compound	symmetry	method	result
AgPtAuO₄	Imma, no. 74	r²SCAN	oxygen 2p occupation number per atom 4.9; barycentre of the filled part of the O 2p band referenced to the Fermi energy -4.65 eV
La2Rh3Sn	R-3m	r²SCAN	tin 5s occupation number per atom 1.2; barycentre of the filled part of the Sn 5s band referenced to the Fermi energy -8.50 eV; tin 5p occupation number per atom 2.7; barycentre of the filled part of the Sn 5p band referenced to the Fermi energy -3.31 eV
hexagonal ZnS	-	r²SCAN	zinc 3d occupation number per atom 10; occupied Zn 3d band center relative to the valence band maximum -6.14 eV; sulfur 3p occupation number per atom 5.2; occupied S 3p band center relative to the valence band maximum -2.63 eV
TlHfS₂Cl	P2₁/m, no. 11	r2SCAN+rVV10	thallium 6s occupation number per atom 1.9; occupied Tl 6s band center relative to the valence band maximum -3.92 eV; thallium 6p occupation number per atom 0.8; hafnium 5d occupation number per atom 2.5; sulfur 3p occupation number per atom 4.6; occupied S 3p band center relative to the valence band maximum -2.36 eV